DFT results

tetragonal BaBiF2Sr (I4mm, No. 107), neutral F interstitial (F_i), supercell size: 25 atoms
functional: BEEF-vdW
remark: doubtful: the average over energy may be far from the value at the Fermi level itself, and can even change the other way
density of states within about 0.4 eV of the Fermi level: 0.085 states/eV per atom

trigonal Bi2PY3 (P-3m1, No. 164)
functional: PET-OMAD-S (machine-learned potential)
remark: without LO-TO splitting
highest zone-center phonon: 253 cm⁻¹

cubic AgCaGaMg (F-43m, No. 216), (110) face, 12.2 Å slab
functional: vdW-DF3-opt2
remark: doubtful: it includes the strain energy of another functional's geometry
surface energy: 0.8 J/m²

monoclinic Nb2Ta2Ti (C2/m, No. 12)
functional: r²SCAN
shortest distance between two atoms: 2.799 Å